Calculated properties

Within rev-vdW-DF2, In substituting for one Mo atom at a depth of 1.7 Å in Si-terminated hexagonal MoSi₂(101̄1) (In moves off-site on relaxation) is found to have a z(In) − z(top atoms of clean surface) of 0.23 Å, a shift of In from its lattice site of 1.99 Å, a distance from the indium atom to its nearest silicon neighbor of 2.64 Å, a distance from the indium atom to its nearest molybdenum neighbor of 2.92 Å, a Bader charge on In of 0.37 e and a maximal displacement magnitude among host atoms of 0.74 Å.

the In_Ni defect 4.3 Å beneath the Al-terminated (100) surface of NiAl was studied in rev-vdW-DF2, where its z(In) − z(top atoms of clean surface) equals -4.14 Å, its shift of In from its lattice site equals 0.16 Å, its distance from the indium atom to its nearest nickel neighbor equals 2.69 Å, its distance from the indium atom to its nearest aluminum neighbor equals 2.70 Å, its Bader charge on In equals -0.79 e and its maximal displacement magnitude among host atoms equals 0.41 Å.

a single In-for-Mo substitution in the uppermost atomic plane of Mo(111) was studied in rev-vdW-DF2, where its z(In) − z(top atoms of clean surface) equals 0.50 Å, its shift of In from its lattice site equals 0.50 Å, its distance from the indium atom to its nearest molybdenum neighbor equals 2.91 Å, its Bader charge on In equals -0.02 e and its maximal displacement magnitude among host atoms equals 0.08 Å.